DFT results

compound; case; theory; length of the new Si-As bond in the product [Å]; length of the new H-As bond in the product [Å]
adsorbate-free GaAs(001)-β2(2×4); reaction SiH4(g) → SiH3* + H* (dissociative adsorption) at the two atoms of one dimer (bare As and bare As), upper dimer, 2.55 nm² supercell; r²SCAN+rVV10; 2.35; 1.52